Computed values

Na2BSO4F3 (P-1) was studied in r²SCAN+rVV10, where its depth of the hole polaron level equals 2.93 eV and its STH binding energy equals 1.25 eV.

Within r2SCAN meta-GGA, orthorhombic dilanthanum trisulfide (#62) is found to have a depth of the hole polaron level of 0.53 eV and a STH binding energy of 0.10 eV.